We ran r2SCAN meta-GGA on hexagonal ZnMoN₂ (space group No. 186) and found that its band-gap shift per unit pressure is 7.0 meV/GPa, its computed hydrostatic deformation potential of the gap (dE_g/dlnV) is -1.77 eV, its computed rate of change of the minimum vertical gap with the natural logarithm of volume is -3.34 eV and its K is 253 GPa.